bixbyite indium(III) oxide [Ia-3], molybdenum–gallium complex (Mo_In–Ga_In), charge +2, spin 1/2, on the In site with 6 O at a mean 2.19 Å and the In site with 6 O at a mean 2.19 Å, about C1 symmetry, nucleus: In with 6 O at 2.12 to 2.29 Å, 3.38 Å from the atom with the most spin; PBEsol on HSE06 geometries (remark: the isotropic part lacks core polarization); A_iso(¹¹⁵In): 390 MHz; axial component of the ¹¹⁵In hyperfine tensor, (A∥ − a_iso)/2: 4.68 MHz